Simulation summary

At the DFT (LDA) level, a (001) slab of hafnium(IV) sulfide (HfS2) (Fd-3m) (7.7 Å thin film) (remark: doubtful: it includes the strain energy of another functional's geometry) shows an E_surf of 0.69 J/m2.

According to rVV10, HfP2O6F2 (P-3m1) has a lowest optical phonon frequency at Γ (imaginary shown as negative) of 20.21 cm⁻¹.

According to hybrid DFT (HSE06), a (11-20) slab of BaHfAs2 (P63/mmc) (4.0 Å thin film) has a calculated smallest valence-to-conduction band gap at the same k-point of 1.566 eV.

At the hybrid DFT (HSE06) level, Cd substituting for Hg in HgZnS2 (Pmc21) (25% Cd) shows a calculated largest eigenvalue gap in the neighborhood of the Fermi level of 1.800 eV and a calculated HOMO-LUMO energy gap ΔEHL of 1.800 eV.

At the MS-B86bl level, the (11-20) surface of TaNiSi (R-3m) (3.9 Å film) shows a vacuum work function of 4.22 eV.

At the PET-OMAD-S (machine-learned potential) level, a neutral Al vacancy (9-fold site) in Ir2Cu3Al3 (P3m1) (32-atom cell, from the pure elements) shows an E_f of 1.79 eV.

At the EV93 level, Ti5MoSi2 (P-4m2) shows a DOS near EF (about ±0.4 eV) of 1.303 states/eV per atom.

At the HISS level, a (010) slab of ordered SnS0.5Te0.5 (Pmc21) (13.8 Å thin film) (remark: doubtful: the cells may differ in a second way, such as a distortion that only some of them made, so their differences needn't come from the stated change) shows a calculated electronic band gap of 0.97 eV.

At the PET-OMAD-S (machine-learned potential) level, RbCsAu4As2 (F222) (remark: doubtful: it relaxed to a cell whose proportions differ from the given one's by over 8%) shows a volume per atom of 32.0 Å³ per atom.

At the SevenNet-l3i5+D3(BJ) (machine-learned potential) level, MgZn5STe5 (Pm) shows a ΔHf of -0.53 eV atom⁻¹.

According to SevenNet-0 (machine-learned potential), cesium hexafluorostannate(IV) (Cs2SnF6) (Fm-3m) has a bulk modulus of 12 GPa.

According to DFT (LDA), Mn2SiGe3 (Amm2) (remark: not the ground state) has a magnetization M of 0.32 Bohr magnetons per atom.

At the DFT (LDA) level, substitutional N on the C site in CsCuC2 (P42/mmc) (substitution level 1/16) (remark: doubtful) shows a net spin magnetic moment per cell of 0.002 Bohr magnetons and a highest spin magnetic moment among all atomic sites of 0.000 Bohr magnetons.

At the DFT-PBEsol level, Cd3ZnS3Te (R3m) shows a reciprocal of the direction-averaged inverse hole effective mass of 0.240 m0, a Voigt–Reuss–Hill shear modulus of 18.25 GPa, an isotropic Young's modulus in the Voigt–Reuss–Hill (VRH) scheme of 49.58 GPa, an elastic stiffness c11 of 85.63 GPa and an elastic stiffness c12 of 44.18 GPa.

At the hybrid DFT (HSE06) level, substitutional Ti on the Sc site (next to 3 C) in Sc8C3O (R-3m) (substitution level 1/16) shows a DOS near EF (about ±0.4 eV) of 0.457 states/eV per atom.

At the optB86b-vdW level, Sc3RuPt2 (P-3m1) shows a DOS near EF (about ±0.2 eV) of 0.609 states/eV per atom.